crystal & space group & case & method & remark & result & lab value \\
\hline
Ni2GeSi & Pmn21, #31 & (100) facet, 5.1 Å thick film & SevenNet-0 (machine-learned potential) & - & surface energy 1.3 J/m^2 & - \\
MgCdI4 & - & neutral magnesium on the cadmium site (Mg_Cd) in a sheet, 36-atom cell, chemical potentials of the pure elements & DFT-PBEsol & - & formation energy E_f -1.5 eV & - \\
ZrO2 & P42/nmc, #137 & lanthanum substitutional on zirconium (La_Zr), 1 of 8 replaced & DFT-PBEsol & - & ΔE_sub 2.9 eV & - \\
CoPtGeSi & Pmc21, #26 & - & PET-OMat-S (machine-learned potential) & without LO-TO splitting & maximum zone-center phonon frequency (no LO-TO splitting) 384 1/cm & - \\
Co & Fd-3m & (111) surface, 5.6 Å film & r2SCAN+rVV10 & - & average DOS within approximately ±0.2 eV of the Fermi level 1.004 states/eV per atom; spin polarization near EF -73.69 %; maximum site-projected spin moment 2.082 μB & - \\
Na3Cl2Br & P-6m2, #187 & (11-20) facet, 8.0 Å thick film & LAK & - & computed bandgap 4.9 eV & - \\
GeSi5N8 & Pm & neutral N vacancy (site 2 of 8), 28-atom cell & DFT-PBE & - & net spin magnetization integrated over the cell 0.958 μB; maximum site-projected spin moment 0.201 μB & - \\
Na2BiSbO6 & R3, #146 & - & DFT-r2SCAN & - & electron effective mass 0.45 mₑ & - \\
Si3H & - & neutral silicon-site vacancy (V_Si) (site 3 of 3) in a sheet, H-rich environment, 32 atoms per supercell & DFT-r2SCAN & doubtful: it includes the strain energy of another functional's geometry & formation energy E_f 3.4 eV & - \\
Na3Ag2F5 & Immm, #71 & - & DFT-PBE & - & bulk modulus 49 GPa & - \\
SnSi4C5 & P3m1 & neutral C vacancy (site 4 of 5), 30-atom cell, from the pure elements & DFT-PBE & - & formation energy E_f 3.5 eV & - \\
CuPt & P4/mmm, #123 & - & DFT (LDA) & doubtful & average DOS within approximately ±0.2 eV of the Fermi level 0.925 states/eV per atom & - \\
HfTiSi2 & Pmn21 & - & DFT-PBEsol & - & E_form -0.9 eV atom⁻¹ & - \\
WMoSe4 & P-6m2 & Sb substituting for W, under +2.4% of biaxial strain in the (0001) plane, 1 in 4 & DFT-HSE06 & - & net spin magnetization integrated over the cell 1 μB; maximum site-projected spin moment 0.311 μB & - \\
Mo3WSi8 & Immm, #71 & (010) facet, 11.7 Å thick film & DFT-PBEsol & - & surface energy 2.7 J/m^2 & - \\
LiAg2 & P-3m1, #164 & (0001) facet, 20.5 Å thick film & DFT-PBE & - & electron work function 4.0 eV & - \\
Sc3C2F & P-3m1, #164 & (11-20) facet, 6.6 Å thick film & vdW-DF2 & - & electron affinity (EA) 2.3 eV & - \\
ottemannite Sn2S3 & Pnma, #62 & (010) facet, 5.7 Å thick film & DFT-PBE & - & ionisation energy 5.7 eV & Sn2S3 (Pnma): ionisation energy 4.66 eV (single crystal, 300 K, XPS) \\
HfTiN2 & Pmmn, #59 & (010) facet, 8.8 Å thick film & DFT-PBEsol & - & electron work function 2.5 eV & - \\
SnSi2Ge3 & P3m1, #156 & (11-20) facet, H-capped slab of thickness 4.1 Å & revPBE & - & electron affinity (EA) 2.7 eV & - \\
MgZnO2 & P3m1, #156 & gallium substitutional on zinc (Ga_Zn) (site 2 of 2), doped with 12.5% gallium & DFT-PBEsol & - & unit cell dimension a 3.269 Å; cell parameter along the c axis 10.34 Å; ⟨dNN⟩ (dopant site, 4-fold coordination) 1.903 Å; change in cell volume per atom 0.790 % & - \\
In2Ga3PAs4 & R3m, #160 & (11-20) facet, 8.2 Å thick film & r2SCAN+D3(BJ) & - & electron affinity (EA) 3.8 eV & - \\
antifluorite Mg2Ge & - & (111) facet, 11.0 Å thick film & DFT-PBE & doubtful: it includes the strain energy of another functional's geometry & surface energy 0.6 J/m^2 & - \\
MoP4 & C2/c, #15 & (001) facet, 10.8 Å thick film & DFT-PBE & - & average DOS within approximately ±0.2 eV of the Fermi level 0.293 states/eV per atom & - \\
Hg4SeTeS2 & Pmm2, #25 & - & DFT-PBEsol & - & frequency of the highest optical mode at Γ in the computed cell 255.7 1/cm; mixing energy relative to Hg4SeTe3 and Hg4SeS3 in the Pmm2 structure 15.09 meV per atom & - \\
Bi4Sb2Te9 & - & neutral antimony-site vacancy (V_Sb) in a sheet, 30-atom supercell & DFT-r2SCAN & doubtful: the cell, or its vacuum, may be too small for this result & electron work function 5.4 eV & - \\
Nb4ZnAg2Al6Si3 & Pmm2, #25 & - & PET-OMat-S (machine-learned potential) & - & mean atomic volume 16 Å³/atom & - \\
Cd7S5Se2 & R3m, #160 & neutral selenium on the sulfur site (Se_S) (site 1 of 5), 42-atom cell, chemical potentials of the pure elements & DFT-PBE & - & formation energy E_f 0.0 eV & - \\
CdSnSb2 & R3m, #160 & - & DFT-r2SCAN & - & average DOS within approximately ±0.4 eV of the Fermi level 0.217 states/eV per atom & - \\
Mo2S3Te & Cm, #8 & - & PBE+D3(BJ) & - & directionally averaged hole effective mass (harmonic mean) 0.949 mₑ & - \\
Ge5Si9 & Imm2 & - & GFN1-xTB (tight binding) & - & GH 41.73 GPa; Young's modulus (Voigt–Reuss–Hill average) 106.6 GPa & - \\
Cd3ZnSe2S2 & Pmm2, #25 & - & DFT (LDA) & - & E_form -0.6 eV atom⁻¹ & - \\